First-principles data

With PBEsol on HSE06 geometries, we obtain for the model's only Si atom bonded to two O and two Si in the Si in a stack of Si2N2O/Si(001) (remark: atoms' shifts narrowly missed their lab check; one small model of the interface; the frozen core made Si's shifts 12% too large in test molecules) an initial-state Si 2p binding-energy shift (relative to the mean line inside the Si) of 1.21 eV.

With PBEsol on HSE06 geometries, we obtain for the model's only Si atom bonded to three O and one Si in the Si0.5Ge0.5 in a stack of SiO2 on Si0.5Ge0.5(001) strained to Si (remark: atoms' shifts narrowly missed their lab check; one small model of the interface; the alloy is an ordered stand-in; the frozen core made Si's shifts 12% too large in test molecules) an initial-state Si 2p binding-energy shift (relative to the mean line inside the Si0.5Ge0.5) of 0.76 eV.